Computed values

Calculations on a neutral palladium vacancy defect (Vac_Pd) (site 2 of 3) in Pd5PtSi3 [Amm2, #38] (36-atom cell, from the pure elements) with GGA-PBE yield a formation energy of 1.43 eV.

With r²SCAN, we obtain for a neutral niobium antisite on the titanium site (Nb_Ti) (site 2 of 2) in VNbTi2O8 [P1, #1] (36-atom cell) (remark: doubtful: the moment doesn't fit the electron count, so bands are partly filled on this k-mesh) a total spin magnetic moment of the cell of 6.852 μ_B and a maximum spin magnetic moment on a single atom of 1.345 μ_B.

With GGA-PBEsol, we obtain for a (101)-oriented surface of Ti2YS4I [P4/mmm, #123] (4.1 Å film) a work function of 4.62 eV.

With GGA-PBEsol, we obtain for a neutral arsenic vacancy defect (Vac_As) (next to 6 Ir and 3 Sc) in IrScAs [P31m, #157] (27-atom cell) a D(E) averaged from about 0.4 eV below to about 0.4 eV above E_F of 0.424 states/eV per atom.

With PET-OMat-S (machine-learned potential), we obtain for a neutral silicon vacancy defect (Vac_Si) (site 1 of 2) in hR6-CaSi2 (24-atom cell, Ca-rich) a formation energy of 0.22 eV.

With PBE+D3, we obtain for ordered Sn0.25Si0.5Ge0.25O2 [C2, #5] (remark: doubtful: it includes the strain energy of another functional's geometry) a formation energy of -2.14 eV/atom.

With GGA-PBEsol, we obtain for a (11-20)-oriented surface of AlIn2As2Sb [P3m1, #156] (6.5 Å film) a conduction band minimum below the vacuum level of 4.71 eV.

With GGA-PBEsol, we obtain for the (010) surface of Mn2Fe3 [Fmmm] (3.9 Å film) (remark: doubtful) a D(E) averaged from about 0.2 eV below to about 0.2 eV above E_F of 1.024 states/eV per atom, a spin polarization near E_F of -12.81 % and a maximum spin magnetic moment on a single atom of 2.610 μ_B.

With PET-MAD-S 1.6+D3(BJ) (machine-learned potential), we obtain for a two-dimensional structure of 4H-SnS2 [P6_3mc, #186] (1 layer) a formation energy of -0.53 eV/atom.

With r²SCAN, we obtain for PtRu5 [Pmmn, #59] an average volume per atom of 13.8 Å³ per atom.

With PET-OMAD-S (machine-learned potential), we obtain for a sheet of In3Ga3S3Te2Se a mean 2D Young's modulus of 54.23 N/m.

With HSE06@PBE, we obtain for a neutral oxygen vacancy defect (Vac_O) (site 3 of 6) in ordered InAl0.5Ga0.5O3 [Cm, #8] (30-atom cell) a calculated width of the largest electronic gap close to E_F of 2.377 eV and a calculated E_gap (HOMO-LUMO) of 2.377 eV.

Calculations on Sn4Cu [Ccce, #68] with PET-OMat-S (machine-learned potential) yield a G_H of 15.05 GPa, an E_Hill of 40.60 GPa, a Poisson's ratio (Hill) of 0.349, a polycrystalline longitudinal elastic wave velocity v_l of 3.014 km s⁻¹, a transverse sound velocity v_t of the polycrystalline aggregate of 1.451 km s⁻¹ and an elastic Debye temperature θ_D of 166.1 K.

Calculations on a (11-20)-oriented surface of MoSi3C4 [P3m1, #156] (4.6 Å film) with GGA-PBEsol yield an E_surf of 2.50 J m-2.

With r²SCAN, we obtain for the (100) surface of CoNiAl2 [P21] (13.7 Å film) a D(E) averaged from about 0.2 eV below to about 0.2 eV above E_F of 0.616 states/eV per atom.

With GGA-PBEsol, we obtain for SnMg2O4 [Pbam, #55] a formation energy of -2.35 eV/atom.